First-principles data

r²SCAN gives ordered In0.5Al0.5P (space group I-42d, tetragonal) a Frohlich mass (hole) of 0.66 m_e and a Frohlich mass (electron) of 0.39 m_e.
r²SCAN predicts that α-YSF has a Frohlich mass (hole) of 0.80 m_e and a Frohlich mass (electron) of 0.43 m_e.
r²SCAN gives Y3CuGeS7 (space group P63) a Frohlich mass (hole) of 1.1 m_e and a Frohlich mass (electron) of 0.74 m_e.
r²SCAN predicts that K2Ca(CO3)2 (space group R-3m) has a Frohlich mass (hole) of 2.5 m_e and a Frohlich mass (electron) of 0.92 m_e.
r²SCAN predicts that beta-SiC has a Frohlich mass (hole) of 0.91 m_e and a Frohlich mass (electron) of 0.31 m_e.
r²SCAN predicts that Pb7SnTe8 (space group Fm-3m) has a Frohlich mass (hole) of 0.073 m_e and a Frohlich mass (electron) of 0.15 m_e.
r²SCAN predicts that BiSiTe3 (space group P-31m, trigonal) has a Frohlich mass (hole) of 0.92 m_e and a Frohlich mass (electron) of 0.25 m_e.
r²SCAN predicts that wurtz-stannite GaCd2AgS4 has a Frohlich mass (hole) of 1.1 m_e and a Frohlich mass (electron) of 0.17 m_e.
r²SCAN predicts that hafnium oxide (HfO2) (space group Pca21, orthorhombic) has a Frohlich mass (hole) of 2.3 m_e and a Frohlich mass (electron) of 2.2 m_e.
r²SCAN gives GaRaSiH (space group P3m1, trigonal) a Frohlich mass (hole) of 0.81 m_e and a Frohlich mass (electron) of 0.51 m_e.
r²SCAN gives NiAs-type BaO (space group P63/mmc, hexagonal) a Frohlich mass (hole) of 1.0 m_e and a Frohlich mass (electron) of 0.59 m_e.
r²SCAN predicts that ordered Sc0.5Al0.5N (space group Pmc21, orthorhombic) has a Frohlich mass (hole) of 1.4 m_e and a Frohlich mass (electron) of 2.3 m_e.